DFT results

tetragonal Sc2TiGaC [P4/mmm]
functional: MACE-MPA-0 (machine-learned potential)
elastic tensor component C44: 89.69 GPa
Poisson's ratio ν_H in the Hill approximation: 0.186
longitudinal wave speed c_L in a polycrystal: 7.112 km s⁻¹
transverse acoustic velocity v_T in polycrystalline form: 4.416 km s⁻¹
elastic-constant Debye temperature T_D: 567.3 K